DFT results

We ran HSE12 on MnCo [Pmma, no. 51] (under 8 GPa) and found that its wavenumber of the lowest-lying optical phonon at the Brillouin zone centre (negative if imaginary) is 168.2 cm-1. When Ti4RhCu3 [P4mm] is calculated with rMS-RPBEl, the E<sub>form</sub> is -0.3 eV/atom. We ran rVV10 on orthorhombic diantimony triselenide [Pnma, no. 62] ((100) biaxial strain, ε = -3%) and found that its strain energy E<sub>s</sub> is 10.81 meV per atom and its direction-averaged in-plane stress σ<sub>ip</sub> (positive for tension) is -2.000 GPa. When Ti<sub>2</sub>Ge<sub>2</sub>O<sub>7</sub> [C2/m, no. 12] is calculated with LDA, the magnetic moment per atom is 0.0 Bohr magnetons per atom.